First-principles data

GaF3(01-12), fivefold site, ligand transfer F* + SiHCl(CH3)2 → Cl* + SiHF(CH3)2, which hands Cl to a top Ga atom (originally bonded to 5 F), surface unit cell of 2.01 nm² by r2SCAN+rVV10 (remark: this method missed its lab check on barriers) => E_a from the adsorbed state 0.49 eV, energy of the TS referenced to the separated reactants -0.68 eV, reverse activation energy from the adsorbed products 0.72 eV
Cl at the Σ5 (001) twist grain boundary in fcc Ir, one solute atom per 0.74 nm² by r2SCAN (remark: not checked against measurements) => solute energy at the fracture surface, left in place after cleavage, relative to substitutional solution in bulk Ir (negative = segregates) -6.23 eV
Nb(110) with 0.8 F/nm² on the terrace, etch step *NbF3 + *F → NbF4(g) (the Nb is an adatom, and takes F from the terrace), surface unit cell of 1.23 nm² by RPBE//r2SCAN+rVV10 (remark: not checked against measurements; a higher saddle may lie on the way; the open-shell product is less sure) => max_(i<j) (E_j − E_i) along the reaction path, including desorption 1.95 eV
EI fragmentation pathway RhO + e⁻ → Rh⁺ + O + 2e⁻ (gas phase) by PBE0-D3(BJ)//ωB97X-D3(BJ) (remark: not checked against measurements; an atom's spin-orbit lowering may be too small) => minimum energy thermochemically required for the reaction at 0 K 11.49 eV